DFT results

| Crystal | Space group | System | Method | Remark | Result | experimental value |
|---|---|---|---|---|---|---|
| cubic AlAg<sub>2</sub>Mg | Fm-3m | point defect Ag<sub>Mg</sub><sup>×</sup>, 32-atom cell, from the pure elements | PBE | doubtful | formation enthalpy 0.4 eV | - |
| TaW2N3 | P-62m | (10-10) surface, 12.9 Å film | PBEsol | - | E<sub>vac</sub> − E<sub>F</sub> 4.6 eV | - |
| CuPt-ordered GaAlAs<sub>2</sub>(11-20) | - | 6.1 Å film | WC | - | VBM depth below vacuum 5.2 eV | - |
| Ti4Al2CN | P-3m1 | (11-20) surface, 4.5 Å film | PBE | - | density of states N(E) averaged over approximately E<sub>F</sub> ± 0.2 eV 0.793 states/eV per atom | - |
| rhombohedral Ir<sub>3</sub>CaSrO<sub>8</sub> | R3m | point defect Ca<sub>Ir</sub><sup>×</sup>, 26-atom cell | r2SCAN | - | density of states N(E) averaged over approximately E<sub>F</sub> ± 0.4 eV 0.525 states/eV per atom | - |
| cubic PtVSi(110) | F-43m | 6.1 Å film | LDA | - | density of states N(E) averaged over approximately E<sub>F</sub> ± 0.2 eV 0.904 states/eV per atom; spin polarization ratio near the Fermi energy 7.17 %; highest spin magnetic moment among all atomic sites 1.226 μB | - |
| InN | - | (10-10) thin film, about 12 Å thick | LDA | - | electron affinity χ 5.3 eV | - |
| ZrO2 | P42/nmc | - | PBE | - | calculated band gap 4.1 eV | band gap = 5.8 eV (tetragonal) |
| orthorhombic GeSi<sub>5</sub> | Imm2 | point defect Va<sub>Ge</sub><sup>×</sup>, 30-atom cell, Ge-rich | PET-OMat-S (machine-learned potential) | - | formation enthalpy 3.5 eV | - |
| monoclinic Ti<sub>2</sub>ZrHfSe<sub>8</sub> | Pm | point defect Va<sub>Se</sub><sup>×</sup> (site 4 of 8), 24-atom cell | PBEsol | doubtful | total magnetization of the cell 0.102 μB; highest spin magnetic moment among all atomic sites 0.135 μB | - |
| rhombohedral Al<sub>2</sub>CS(11-20) | R-3m | 9.6 Å film | PBE | - | VBM depth below vacuum 4.7 eV | - |
| cubic BSb | - | - | HSE06 | - | calculated largest gap near E<sub>F</sub> 1.242 eV; calculated gap between the highest occupied and lowest unoccupied levels 1.242 eV | - |
| monoclinic Al<sub>3</sub>Hf | C2/m | - | PBE | - | density of states N(E) averaged over approximately E<sub>F</sub> ± 0.4 eV 0.264 states/eV per atom | - |
| Hf2GeSiTe2 | P-4m2 | neutral O interstitial, 24-atom cell | r2SCAN | doubtful: it relaxed to a cell whose proportions differ from the given one's by over 8% | density of states N(E) averaged over approximately E<sub>F</sub> ± 0.4 eV 0.206 states/eV per atom | - |
| monoclinic W<sub>3</sub>Ti(100) | C2/m | 4.5 Å film | PBEsol | - | E<sub>vac</sub> − E<sub>F</sub> 4.7 eV | - |
| tetragonal TiZrSr<sub>2</sub>O<sub>6</sub>(100) | I4/m | 5.6 Å film | PBE+U | doubtful: it includes the strain energy of another functional's geometry | surface energy σ 0.9 J m⁻² | - |